According to PET-MAD-S 1.6 (machine-learned potential), Ca3AsI3 (Pm-3m, cubic) has a volume of 34.5 Å³/atom. According to GGA-PBEsol, ordered ZnS0.25Se0.5Te0.25 (C2/m, monoclinic) has a volume of 18.9 Å³/atom. At the GGA-PBEsol level, Co6TiSiGe5 (P6mm, hexagonal) (+0.75% strain applied along the [0001] axis) shows a volume of 12.3 Å³/atom. According to PET-MAD-S 1.6 (machine-learned potential), HfWO5 (Pmn21) (at 10 GPa) has a volume of 13.5 Å³/atom. According to r²SCAN, InScB2S6 (R-3) has a volume of 19.4 Å³/atom. At the GGA-PBE level, MgSnTa2O8 (Amm2, orthorhombic) (+1% isotropic strain within the (010) plane) shows a volume of 14.3 Å³/atom. According to GFN1-xTB (tight binding), MoSSe (P-6m2, hexagonal) (remark: doubtful: it relaxed to a cell whose proportions differ from the given one's by over 8%) has a volume of 19.0 Å³/atom. At the PET-OMat-S+D3(BJ) (machine-learned potential) level, ordered InP0.5As0.5 (P3m1, trigonal) (+3% isotropic strain within the (0001) plane) shows a volume of 28.2 Å³/atom. According to r²SCAN+rVV10, Ga2Al4N3Sb3 (P3m1) has a volume of 17.5 Å³/atom. According to GGA-PBE, ordered LuIn0.5Ga0.5O3 (P-6m2, hexagonal) has a volume of 13.0 Å³/atom. According to LDA, ordered Si0.5Ge0.5 (P3m1, trigonal) has a volume of 20.8 Å³/atom. At the PET-MAD-S 1.6 (machine-learned potential) level, ordered Cd0.75Zn0.25Se (Pm, monoclinic) shows a volume of 27.2 Å³/atom.